First-principles data

Substitutional Mo on the W site (site 3 of 3) in V2W3C2N3 [P3m1, No. 156] (substitution level 1/12) was studied in PET-OMat-S (machine-learned potential), where its energy of substitution equals -0.3 eV.

Within r²SCAN, the (100) surface plane of CsNaPtAs2 (cesium sodium platinum arsenide) [Cmcm, No. 63] (t_film = 10.2 Å) is found to have a surface formation energy of 0.4 J/m2.

Within r²SCAN, As substituting for Se in BeAg2GeSe4 [I-4] (1 in 16) is found to have an energy of substitution of 1.4 eV.

Within PBEsol, intermetallic MgAu7Al2 [I4/mmm, No. 139] is found to have a formation energy per atom of -0.3 eV/atom.

Pb4SnSSe4 [I4/m] was studied in PET-MAD-S 1.6 (machine-learned potential), where its average volume per atom equals 29 Å³ per atom.

Substitutional Ti on the Nb site (site 3 of 3) in intermetallic TaNb5Mo6 [C2/m, No. 12] (substitution level 1/10) was studied in HSE06 (remark: doubtful: it includes the strain energy of another functional's geometry), where its energy of substitution equals 0.4 eV.

The (100) surface of RuAsSe [P21/c] (11.2 Å film) was studied in r²SCAN, where its theoretical energy gap equals 0.4 eV.

Within TM, substitutional Lu on the Zr site in HfZrTi2Si8 (hafnium zirconium titanium silicide) [Pmm2, No. 25] (substitution level 1/4) is found to have a near-Fermi-level density of states (DOS, window half-width ≈ 0.4 eV) of 0.258 states/eV per atom.

The neutral Pd vacancy in Pd3TlH (palladium thallium hydride) [Pm-3m, No. 221] (supercell of 40 atoms) was studied in r²SCAN, where its near-Fermi-level density of states (DOS, window half-width ≈ 0.4 eV) equals 0.123 states/eV per atom.

Within PBEsol, substitutional Al on the Ge site in GeBiTe3 [P-1, No. 2] (substitution level 1/6) is found to have a lattice parameter a of 4.219 Å, a length of lattice vector b of 6.081 Å, a c-axis length of 11.96 Å, an average of the 6 shortest interatomic distances from the doping site of 2.873 Å and a volume change per atom of 0.138 %.

Within HSE06, the (10-10) surface plane of intermetallic Ti2NbRu6Al3 [P-3m1, No. 164] (t_film = 11.1 Å) is found to have a near-Fermi-level density of states (DOS, window half-width ≈ 0.2 eV) of 0.266 states/eV per atom.

Substitutional Li on the Al site in scandium aluminate perovskite (substitution level 1/8) was studied in r2SCAN+rVV10 (remark: doubtful: the moment doesn't fit the electron count, so bands are partly filled on this k-mesh), where its theoretical largest energy gap near the Fermi level equals 4.903 eV and its theoretical electronic gap between occupied and empty levels equals 0.000 eV.